Calculated properties

Within r²SCAN, Ba3Nb4O12 (Im-3m) is found to have a D_calc of 6.09 g cm⁻³, an energy relative to competing phases of 7 meV per atom, a crystal binding energy relative to isolated atoms of 6.58 eV atom⁻¹ and a total density of states (TDOS) at E_F of 0.19 per eV per atom.